Calculated properties

| Compound | Symmetry | Theory | Result |
|---|---|---|---|
| Pd9In2Sb | P4/mmm, No. 123 | r²SCAN | mean Bader basin volume V_Bader of Pd 16.3 Å³; mean Bader basin volume V_Bader of In 14.7 Å³; mean Bader basin volume V_Bader of Sb 16.8 Å³ |
| CsNaPtBi2 | Cmcm, No. 63 | r2SCAN+rVV10 | main component V_zz of the EFG tensor at Cs 2.55 ×10²¹ V/m²; EFG asymmetry parameter η at the Cs site 0.33; absolute value of the nuclear quadrupole coupling constant of cesium 0.211 MHz; highest pure quadrupole resonance frequency of cesium 0.045 MHz; main component V_zz of the EFG tensor at Na 1.10 ×10²¹ V/m²; EFG asymmetry parameter η at the Na site 0.30 |